Computed values

- MoOCl$_4$ adsorbed on a bare CoSi$_2$(111) slab with a Si-Co-Si surface trilayer, coverage 0.91 per nm², intact: r2SCAN+rVV10 (remark: partly dissociated, with a bond stretched by over 18%; at best metastable, as a reacted form is lower in r2SCAN+rVV10) largest change in Mo-O bond length on adsorption 0.252 Å